Task: estimate the r2SCAN meta-GGA result for antisite Y on the Al sublattice in Al2Y in Fd-3m.
Answer: defect relaxation volume (96-site supercell) 19.2 Å³ and Bader charge of the Y antisite atom 0.83 e

Task: estimate the r2SCAN meta-GGA result for the complex formed by a P atom occupying a Si lattice site and a C atom occupying a N lattice site in β-trisilicon tetranitride (charge-state-specific ground-state geometry) (remark: not checked against measurements).
Answer: relaxation volume in charge state 0 0.1 Å³, dE_f/dε for biaxial strain in the (001) plane, tension positive, q = 0 9 meV/%, minimum ∂E_form/∂ε over orientations, uniaxial tension along [100] with lateral relaxation, charge state 0 -23 meV/% and strain derivative of the defect formation energy for uniaxial stress along [100] (tensile strain positive), charge state 0, maximum over defect orientations 47 meV/%

Q: What does r2SCAN meta-GGA give for interstitial Na in theta-Al2O3 in C2/m (in the lowest form on its migration path) (remark: a rival form or path lies close; not checked against measurements)?
A: The defect relaxation volume in charge state +1 at EF = E_VBM is 11.9 Å³ and the charge-state +1 relaxation volume, Fermi level pinned to the conduction band edge is 19.1 Å³.

Task: estimate the HSE06 hybrid DFT result for the complex formed by the H interstitial and a vacant La site in hexagonal lanthanum sesquioxide (charge-state-specific ground-state geometry) (remark: the pair may not be bound; an unsure charge correction; not checked against measurements).
Answer: defect relaxation volume in charge state -4 at EF = E_VBM 19.6 Å³ and charge-state -4 relaxation volume, Fermi level pinned to the conduction band edge 16.2 Å³

Task: estimate the DD-r²SCAN result for the complex formed by the H interstitial and a N atom occupying an O lattice site in baddeleyite (zirconium(IV) oxide) (charge-state-specific ground-state geometry) (remark: not checked against measurements).
Answer: relaxation volume in charge state 0 0.3 Å³, dE_f/dε for biaxial strain in the (001) plane, tension positive, q = 0 -93 meV/% and dE_f/dε (uniaxial stress ∥ [100], tensile ε > 0, q = 0) 1 meV/%

Task: estimate the r2SCAN meta-GGA result for off-center Cl on Hf's site in Hf2Si in I4/mcm.
Answer: defect relaxation volume (192-site supercell) 4.6 Å³, shortest defect–Hf distance 2.45 Å and off-center displacement of the Cl defect atom 1.03 Å

Task: estimate the r2SCAN meta-GGA result for the Al self-interstitial in Al3Zr (zirconium trialuminide) in Pm-3m (remark: another form may be the real one).
Answer: defect relaxation volume (216-site supercell) 21.9 Å³ and shortest defect–Al distance 2.55 Å

Task: estimate the r2SCAN meta-GGA result for interstitial C in diamond cubic Si in Fd-3m (in the lowest form on its migration path) (remark: this method missed its lab check).
Answer: relaxation volume in charge state 0 7.9 Å³

Q: What does r2SCAN meta-GGA give for antisite C on the Si sublattice in 4H-carborundum (charge-state-specific ground-state geometry) (remark: not checked against measurements)?
A: The relaxation volume in charge state 0 is -9.7 Å³, the dE_f/dε for biaxial strain in the (001) plane, tension positive, q = 0 is 253 meV/% and the dE_f/dε (uniaxial stress ∥ [100], tensile ε > 0, q = 0) is 101 meV/%.

Q: What does r2SCAN meta-GGA give for substitutional Al in fcc metallic silver (remark: the same calculation in PBEsol missed its lab check)?
A: The V_rel is -2.5 Å³, the strain derivative of the formation energy under tensile biaxial strain in the (111) plane is 17 meV/% and the strain coefficient of the formation energy for uniaxial stress along [100], tension positive is 2 meV/%.

Q: What does r2SCAN meta-GGA give for interstitial H in ZrSiO4 in I41/amd (in the lowest form on its migration path) (remark: not checked against measurements)?
A: The defect relaxation volume in charge state +1 at EF = E_VBM is 1.9 Å³ and the charge-state +1 relaxation volume, Fermi level pinned to the conduction band edge is 6.3 Å³.

Q: What does r2SCAN meta-GGA give for off-center N on Co's site in CoSi in P213?
A: The defect relaxation volume (216-site supercell) is 3.1 Å³, the shortest defect–Si distance is 1.74 Å, the off-center displacement of the N defect atom is 1.10 Å and the net atomic charge of the N defect atom from Bader analysis is -2.20 e.

Q: What does GGA-PBEsol give for substitutional W in fcc nickel (remark: the same calculation in RPBE missed its lab check)?
A: The V_rel is 4.6 Å³, the strain derivative of the formation energy under tensile biaxial strain in the (111) plane is -92 meV/% and the strain coefficient of the formation energy for uniaxial stress along [100], tension positive is -18 meV/%.

Q: What does DD-r²SCAN give for a Li atom occupying a Ga lattice site in monoclinic gallium sesquioxide (charge-state-specific ground-state geometry) (remark: not checked against measurements)?
A: The defect relaxation volume in charge state -1 at EF = E_VBM is 1.5 Å³ and the charge-state -1 relaxation volume, Fermi level pinned to the conduction band edge is -5.7 Å³.

Task: estimate the DD-r²SCAN result for the complex formed by a Li atom occupying a Zn lattice site and a Hf atom occupying an In lattice site in InGaZnO4 (indium gallium zinc oxide) in P2/m (chemically ordered cations, lowest-energy relaxed structure in each charge state) (remark: not checked against measurements).
Answer: relaxation volume in charge state 0 -3.7 Å³, dE_f/dε for biaxial strain in the (001) plane, tension positive, q = 0 2 meV/% and dE_f/dε (uniaxial stress ∥ [100], tensile ε > 0, q = 0) -13 meV/%

Task: estimate the r2SCAN meta-GGA result for P on Ge's site next to P on Ge's site in diamond-cubic Ge in Fd-3m (in its lowest form at each charge).
Answer: relaxation volume in charge state 0 -0.1 Å³, dE_f/dε for biaxial strain in the (001) plane, tension positive, q = 0 1 meV/%, minimum ∂E_form/∂ε over orientations, uniaxial tension along [110] with lateral relaxation, charge state 0 -64 meV/% and strain derivative of the defect formation energy for uniaxial stress along [110] (tensile strain positive), charge state 0, maximum over defect orientations 64 meV/%

Q: What does HSE06 hybrid DFT give for the complex formed by the H interstitial and a Ga atom occupying an In lattice site in bixbyite diindium trioxide in Ia-3 (charge-state-specific ground-state geometry) (remark: not checked against measurements)?
A: The defect relaxation volume in charge state +1 at EF = E_VBM is -4.1 Å³, the charge-state +1 relaxation volume, Fermi level pinned to the conduction band edge is 1.8 Å³, the lowest (most negative or least positive) strain derivative of the formation energy among defect orientations, (001) biaxial tension, charge state +1, Fermi level at the valence band maximum is 23 meV/%, the upper bound over defect orientations of the formation energy change per unit tensile biaxial strain in the (001) plane, charge +1, Fermi level at VBM is 69 meV/%, the dE_f/dε for uniaxial stress ∥ [110] (ε > 0 in tension, q = +1, EF = E_VBM, min. over orientations) is -2 meV/% and the max. dE_f/dε over orientations (uniaxial stress ∥ [110], tensile ε > 0, q = +1, EF = E_VBM) is 39 meV/%.

Q: What does DD-r²SCAN give for the complex formed by an O atom occupying an As lattice site and a C atom occupying an As lattice site in B3 aluminium arsenide (charge-state-specific ground-state geometry) (remark: the pair may not be bound; not checked against measurements)?
A: The defect relaxation volume in charge state -2 at EF = E_VBM is -50.9 Å³, the charge-state -2 relaxation volume, Fermi level pinned to the conduction band edge is -45.0 Å³, the lowest (most negative or least positive) strain derivative of the formation energy among defect orientations, (001) biaxial tension, charge state -2, Fermi level at the valence band maximum is 199 meV/%, the upper bound over defect orientations of the formation energy change per unit tensile biaxial strain in the (001) plane, charge -2, Fermi level at VBM is 380 meV/%, the dE_f/dε for uniaxial stress ∥ [110] (ε > 0 in tension, q = -2, EF = E_VBM, min. over orientations) is 47 meV/% and the max. dE_f/dε over orientations (uniaxial stress ∥ [110], tensile ε > 0, q = -2, EF = E_VBM) is 190 meV/%.

Q: What does HSE06 hybrid DFT give for the O self-interstitial in alpha-quartz silicon(IV) oxide (charge-state-specific ground-state geometry) (remark: not checked against measurements)?
A: The relaxation volume in charge state 0 is 16.2 Å³, the dE_f/dε for biaxial strain in the (001) plane, tension positive, q = 0 is -33 meV/%, the minimum ∂E_form/∂ε over orientations, uniaxial tension along [100] with lateral relaxation, charge state 0 is -19 meV/% and the strain derivative of the defect formation energy for uniaxial stress along [100] (tensile strain positive), charge state 0, maximum over defect orientations is -9 meV/%.

Q: What does r2SCAN meta-GGA give for the complex formed by the N interstitial and a Si atom occupying a Hf lattice site in m-hafnium(IV) oxide (charge-state-specific ground-state geometry) (remark: not checked against measurements)?
A: The defect relaxation volume in charge state -1 at EF = E_VBM is 11.0 Å³, the charge-state -1 relaxation volume, Fermi level pinned to the conduction band edge is 10.2 Å³, the slope of defect formation energy vs. (001) biaxial tensile strain, charge state -1, Fermi level at VBM is -146 meV/% and the linear coefficient of E_f(ε) for uniaxial stress in the [100] direction, ε > 0 in tension, charge state -1, εF at the VBM is -96 meV/%.

Q: What does RPBE give for C trapped at a vacancy in Co (cobalt metal) in Fm-3m (FM order, CN(C–Co) = 5) (remark: rough, from a coarse k-mesh)?
A: The V_rel is 0.4 Å³.

Q: What does r2SCAN meta-GGA give for substitutional O in diamond (carbon) (charge-state-specific ground-state geometry)?
A: The defect relaxation volume in charge state +1 at EF = E_VBM is 2.9 Å³, the charge-state +1 relaxation volume, Fermi level pinned to the conduction band edge is 3.7 Å³, the slope of defect formation energy vs. (001) biaxial tensile strain, charge state +1, Fermi level at VBM is -143 meV/%, the dE_f/dε for uniaxial stress ∥ [110] (ε > 0 in tension, q = +1, EF = E_VBM, min. over orientations) is -143 meV/% and the max. dE_f/dε over orientations (uniaxial stress ∥ [110], tensile ε > 0, q = +1, EF = E_VBM) is 2 meV/%.

Q: What does r2SCAN meta-GGA give for the S interstitial in NiAl (nickel monoaluminide) in Pm-3m (most stable position, S coordination: 4 Ni + 2 Al) (remark: rough, from a coarse k-mesh)?
A: The V_rel is 23.4 Å³.

Task: estimate the r2SCAN meta-GGA result for O migration by the interstitial mechanism in CuAl2 in I4/mcm (at the highest saddle for diffusion in three dimensions, O next to 2 Al and 2 Cu) (remark: rough, from a coarse k-mesh).
Answer: V_rel 10.1 Å³

Task: estimate the r2SCAN meta-GGA result for the complex formed by a P atom occupying a Si lattice site and a P atom occupying a Ge lattice site in zinc-blende SiGe (atomically ordered alloy, global-minimum geometry for each charge state q) (remark: not checked against measurements).
Answer: relaxation volume in charge state 0 -1.5 Å³, dE_f/dε for biaxial strain in the (001) plane, tension positive, q = 0 10 meV/%, minimum ∂E_form/∂ε over orientations, uniaxial tension along [110] with lateral relaxation, charge state 0 -59 meV/% and strain derivative of the defect formation energy for uniaxial stress along [110] (tensile strain positive), charge state 0, maximum over defect orientations 69 meV/%

Q: What does HSE06 hybrid DFT give for the Na interstitial in fluorite calcium difluoride (minimum-energy geometry along the jump path) (remark: not checked against measurements)?
A: The defect relaxation volume in charge state +1 at EF = E_VBM is 9.1 Å³ and the charge-state +1 relaxation volume, Fermi level pinned to the conduction band edge is 21.3 Å³.

Q: What does r2SCAN meta-GGA give for H migration by the interstitial mechanism in NbC in Fm-3m (at the highest saddle for diffusion in three dimensions, H next to 4 C and 3 Nb) (remark: rough, from a coarse k-mesh)?
A: The V_rel is 2.7 Å³.

Q: What does r2SCAN meta-GGA give for the N interstitial in Ru2Al3 in I4/mmm?
A: The defect relaxation volume (245-site supercell) is 6.6 Å³, the shortest defect–Al distance is 1.85 Å and the net atomic charge of the N defect atom from Bader analysis is -1.79 e.

Q: What does r2SCAN meta-GGA give for a vacant Si site in TiSi2 (titanium disilicide) in Fddd (a < b < c axis setting)?
A: The defect relaxation volume (96-site supercell) is -0.2 Å³.

Q: What does r2SCAN meta-GGA give for the B interstitial in NbSi2 (niobium disilicide) in P6222?
A: The defect relaxation volume (243-site supercell) is 5.3 Å³, the shortest defect–Si distance is 2.02 Å and the net atomic charge of the B defect atom from Bader analysis is -2.31 e.

Task: estimate the r2SCAN meta-GGA result for the N interstitial in Al3Ta (tantalum trialuminide) in I4/mmm (tetragonal D0_22-ordered, space group I4/mmm (No. 139)).
Answer: defect relaxation volume (256-site supercell) 6.7 Å³, shortest defect–Al distance 1.97 Å and net atomic charge of the N defect atom from Bader analysis -2.74 e

Q: What does r2SCAN meta-GGA give for a vacant Cu site in Cu3Al in Pmmn (Cs site of multiplicity 4, mirror plane normal to a, lattice parameter a smaller than b)?
A: The defect relaxation volume (128-site supercell) is -3.2 Å³.